Q: What does GGA-PBEsol give for Zn substituting for Al in TiNbAlC [P-3m1] (25% Zn)?
A: The DOS near EF (about ±0.4 eV) is 0.411 states/eV per atom.

Task: estimate the r²SCAN+SOC result for Y substituting for Th in ThBiSe [P4/nmm] (1 in 8) (remark: doubtful).
Answer: DOS near EF (about ±0.4 eV) 0.497 states/eV per atom

Task: estimate the r²SCAN result for an Al-for-Si substitution (AlSi) (site 2 of 2) in triclinic ordered Sn0.25Ge0.25Si0.5O2 [P1] (1 in every 4 substituted).
Answer: unit cell dimension a 5.150 Å, lattice parameter b 5.010 Å, length of lattice vector c 7.250 Å, mean distance between the dopant and its 4 nearest neighbours 1.738 Å and per-atom volume change ΔV/V0 3.009 %

Q: What does rev-vdW-DF2 give for neutral antisite Mo on the Se sublattice (MoSe) (next to 3 Mo) in hexagonal MoNbSe4 [P-6m2] (pure-element reservoirs, 24-atom supercell)?
A: The formation energy E_f is 4.47 eV.

Task: estimate the GGA-PBEsol result for the cubic K3Sb (110) surface [Fm-3m] (11.9 Å thick film).
Answer: mean NN distance 3.507 Å, slab thickness between the outermost nuclei 9.877 Å and minimum atomic pair distance r_min 3.444 Å

Task: estimate the r²SCAN result for a W-for-Mo substitution (WMo) in monoclinic BMo [C2/c] (1 in every 14 substituted).
Answer: energy of substitution 0.25 eV

Task: estimate the GGA-PBEsol result for the orthorhombic ordered Si0.5Sn0.5 (100) surface [Ama2] (6.3-Å-thick slab passivated with hydrogen) (remark: doubtful: the reference from which the result counts may be unsound).
Answer: surface formation energy with respect to the bulk and H2 molecules 0.181 J/m^2

Task: estimate the GGA-PBEsol result for cubic Cd2Pt [Fm-3m].
Answer: cell volume per atom 21.2 Å3/atom

Task: estimate the GGA-PBE result for neutral antisite Nb on the Y sublattice (NbY) (site 1 of 2) in monoclinic ordered YTa0.5Nb0.5O4 [C2] (pure-element reservoirs, 24-atom supercell) (remark: doubtful: it includes the strain energy of another functional's geometry).
Answer: formation energy E_f 5.29 eV

Q: What does GGA-PBEsol give for the orthorhombic HfO4W (010) surface [Cmmm] (10.4 Å thick film)?
A: The mean NN distance is 1.983 Å, the slab thickness between the outermost nuclei is 9.479 Å and the minimum atomic pair distance r_min is 1.907 Å.

Q: What does GGA-PBEsol give for an ultrathin sheet of AlBN2?
A: The electron affinity χ is 1.97 eV.

Task: estimate the MACE-MPA-0 (machine-learned potential) result for Li substituting for Au (next to 8 Cu and 4 Pd) in PdAu2Cu5 [P4/mmm] (1 in 8).
Answer: energy of substitution -0.35 eV